First-principles data

Ag2GaLi4 (space group Cmmm, orthorhombic) / r2SCAN+rVV10 / total magnetic moment per atom: 0.00 μB/atom
CdCe2Sb4 (space group P-4m2, tetragonal) / DFT-r2SCAN / mass per unit volume: 7.03 g/cm3 / energy relative to competing phases: -16 meV/atom / cohesive energy: 3.61 eV per atom / total density of states (TDOS) at E_F: 0.49 per eV per atom
Lu8Te (space group P-62m) / DFT-r2SCAN / modulus of rigidity: 39 GPa / Young's modulus (Y): 94 GPa
Au2In3Sb (space group I-42d, tetragonal) / DFT-r2SCAN / mass per unit volume: 9.77 g/cm3 / cohesive energy: 2.97 eV per atom / total density of states (TDOS) at E_F: 0.319 per eV per atom